{"formula": "Cd2RaAs2", "sg": "#164", "xc": "HSEsol", "magnetic moment [μ_B/atom]": 0.00}
{"formula": "V2Cu3F12", "sg": "#2", "xc": "r²SCAN+U", "magnetic moment [μ_B/atom]": 0.06}
{"formula": "MoBa2O5", "sg": "#62", "xc": "r2SCAN", "magnetic moment [μ_B/atom]": 0.00}
{"formula": "Ti3CdLi2O8", "sg": "#166", "xc": "r2SCAN", "magnetic moment [μ_B/atom]": 0.00}
{"formula": "KIn(CN2)2", "sg": "C2/c", "xc": "r2SCAN", "magnetic moment [μ_B/atom]": 0.00}
{"formula": "ordered Na0.5Li0.5LuO2", "sg": "#119", "xc": "HSE06", "magnetic moment [μ_B/atom]": 0.00}
{"formula": "alpha-lead(II) orthovanadate", "xc": "r2SCAN", "magnetic moment [μ_B/atom]": 0.00}
{"formula": "AlMoTi2", "sg": "#216", "xc": "PBE", "magnetic moment [μ_B/atom]": 0.00}
{"formula": "CdLiP7", "sg": "#150", "xc": "r2SCAN", "magnetic moment [μ_B/atom]": 0.00}
{"formula": "ScPt2Al", "sg": "Fm-3m", "xc": "PBEsol", "magnetic moment [μ_B/atom]": 0.00}
{"formula": "Ba2TbNbO6", "sg": "I4/m", "xc": "r2SCAN", "remark": "4f moments left out", "magnetic moment [μ_B/atom]": 0.00}
{"formula": "Mn3B", "sg": "#63", "xc": "r2SCAN", "magnetic moment [μ_B/atom]": 0.00}
{"formula": "hexagonal GST-124", "sg": "#166", "xc": "r²SCAN+rVV10", "magnetic moment [μ_B/atom]": 0.00}
{"formula": "Os3ReB2", "sg": "#156", "xc": "r2SCAN", "magnetic moment [μ_B/atom]": 0.00}
{"formula": "sodium barium orthovanadate", "sg": "#63", "xc": "r2SCAN", "magnetic moment [μ_B/atom]": 0.00}
{"formula": "Li6Mg3Bi4", "sg": "R3m", "xc": "r2SCAN", "magnetic moment [μ_B/atom]": 0.00}